HfF4(100), reaction Hf(tfac)3* + F* → Hf vacancy + HfF(tfac)3(g) (tfac = trifluoroacetylacetonate) at a top Hf atom (originally bonded to 6 F), 1.52 nm² cell by RPBE//r²SCAN+rVV10 (remark: not checked against measurements; a state may be metastable; crowded by its periodic images) -> E_des of the etch product -1.90 eV
alpha-AlF3 (01-12) slab with one surplus AlF3 formula unit on the surface, reaction Al(acnac)3* → Al(acnac)3(g) (acnac = 4-iminopent-2-en-2-olate) at the added Al atom (originally bonded to 5 F), 1.92 nm^2 surface supercell by ωB97M-V//r²SCAN+rVV10 (remark: not checked against measurements; a state may be metastable; crowded by its periodic images) -> E_des of the etch product 4.55 eV